crystal, system, functional, remark, result
hydroxylated monoclinic HfO₂ (001) facet with 7.6 μ-OH groups per nm², "surface O atom (bonded to 2 Hf; 0.8 Å below the adsorbate-free surface's top heavy atom) beside reacted hexafluorobutadiene (turned into C4HF6 (with H from the slab, on Hf and O)), coverage 0.95 × 10¹⁴ cm⁻²", PBEsol ΔSCF on r²SCAN+rVV10 geometries, "its lab check passed, but had no case like this; other products may be lower", binding energy Eb of the oxygen 1s level with respect to the vacuum level of the surface without adsorbates (calibrated to one measured line) 534.32 eV; O 1s core-level shift with respect to the substrate line -1.09 eV
(101)-oriented α-cristobalite SiO₂ with surface concentrations of 2.4 × 10¹⁴ OSi(CH3)3/cm² and 2.4 × 10¹⁴ OH/cm², "O atom (in a molecule with no bond to the surface; bonded to C and Hf) of intact adsorbed Hf(MeCp)2Me(OMe), coverage 0.61 × 10¹⁴ cm⁻²", r²SCAN ΔSCF on r²SCAN+rVV10 geometries, "its lab check passed, but had no case like this; one of several forms of this termination", binding energy Eb of the oxygen 1s level with respect to the vacuum level of the surface without adsorbates (calibrated to one measured line) 535.47 eV; O 1s core-level shift with respect to the substrate line -1.79 eV; initial-state contribution to the O 1s core-level shift relative to the substrate peak -0.95 eV; O 1s final-state shift vs. the substrate line -0.84 eV